Within rev-vdW-DF2, an adlayer of Al(CH<sub>3</sub>) on the Al-terminated (10-11) surface of Ni<sub>2</sub>Al<sub>3</sub> (A = 1.21 nm²) (remark: not checked against measurements) is found to have a mean formation energy per adsorbate (10.8 per nm², against Al(s), CH4(g) and H2(g)) of 0.47 eV. Within r²SCAN+rVV10//rev-vdW-DF2, surface-bound N,N'-dimethylacetamidinato ligands on Al-terminated NiAl (100) (1.49 nm² cell, Me-amd: N,N'-dimethylacetamidinate) (remark: not checked against measurements) is found to have a mean formation energy per adsorbate (0.7 per nm², against CH4(g), NH3(g) and H2(g)) of 1.96 eV, a mean formation energy per adsorbate (1.3 per nm², against CH4(g), NH3(g) and H2(g)) of 2.01 eV, a mean formation energy per adsorbate (2.0 per nm², against CH4(g), NH3(g) and H2(g)) of 2.09 eV, a mean formation energy per adsorbate (2.7 per nm², against CH4(g), NH3(g) and H2(g)) of 2.13 eV, a mean formation energy per adsorbate (3.3 per nm², against CH4(g), NH3(g) and H2(g)) of 2.41 eV and a mean formation energy per adsorbate (4.0 per nm², against CH4(g), NH3(g) and H2(g)) of 2.87 eV. Si/Ir(100) adlayer system with atomic Si (A = 1.19 nm²) was studied in rev-vdW-DF2 (remark: at best metastable in rev-vdW-DF2), where its mean formation energy per adsorbate (13.4 per nm², against SiH4(g) and H2(g)) equals -1.34 eV. an adlayer of OH on Al/Cu-terminated θ-CuAl2(101) (1.41 nm² cell) was studied in rev-vdW-DF2 (remark: not checked against measurements; the surface itself rearranges), where its mean formation energy per adsorbate (8.5 per nm², against H2O(g) and H2(g)) equals -1.33 eV. Within rev-vdW-DF2, an adlayer of ZrCp on Al-terminated D023-ZrAl3(110) (A = 2.45 nm²) (remark: not checked against measurements) is found to have a mean formation energy per adsorbate (0.4 per nm², against Zr(s), CH4(g) and H2(g)) of 3.46 eV, a mean formation energy per adsorbate (0.8 per nm², against Zr(s), CH4(g) and H2(g)) of 3.45 eV, a mean formation energy per adsorbate (1.6 per nm², against Zr(s), CH4(g) and H2(g)) of 3.46 eV, a mean formation energy per adsorbate (2.0 per nm², against Zr(s), CH4(g) and H2(g)) of 3.47 eV, a mean formation energy per adsorbate (2.9 per nm², against Zr(s), CH4(g) and H2(g)) of 3.58 eV and a mean formation energy per adsorbate (3.3 per nm², against Zr(s), CH4(g) and H2(g)) of 3.72 eV. RuAl(110) (Al/Ru-terminated) with an acac adlayer (1.77 nm² cell, acac: acetylacetonate) was studied in RPBE//rev-vdW-DF2 (remark: not checked against measurements), where its mean formation energy per adsorbate (0.6 per nm², against CH4(g), H2O(g) and H2(g)) equals 5.92 eV, its mean formation energy per adsorbate (1.1 per nm², against CH4(g), H2O(g) and H2(g)) equals 5.91 eV, its mean formation energy per adsorbate (1.7 per nm², against CH4(g), H2O(g) and H2(g)) equals 6.10 eV, its mean formation energy per adsorbate (2.3 per nm², against CH4(g), H2O(g) and H2(g)) equals 6.23 eV, its mean formation energy per adsorbate (2.8 per nm², against CH4(g), H2O(g) and H2(g)) equals 6.47 eV and its mean formation energy per adsorbate (3.4 per nm², against CH4(g), H2O(g) and H2(g)) equals 6.80 eV. Within rev-vdW-DF2, an adlayer of NH on Al/Cu-terminated η2-CuAl(001) (axes b < c < a) (A = 1.23 nm²) (remark: not checked against measurements) is found to have a mean formation energy per adsorbate (0.8 per nm², against NH3(g) and H2(g)) of -0.30 eV.